DFT results

## decomposition of surface-bound CHCHCCH2O to surface-bound CHCHCCHO and hydrogen adatom on Ru(10-15)
harmonic transition-state theory on RPBE//rev-vdW-DF2 results
log10(k1/s⁻¹), forward step, T = 200 °C: 9.8
log10(k1/s⁻¹), forward step, T = 300 °C: 10.5
log10(k1/s⁻¹), forward step, T = 400 °C: 11.0
log10 kb (s⁻¹ per site, unit coverages) at 300 °C: 5.4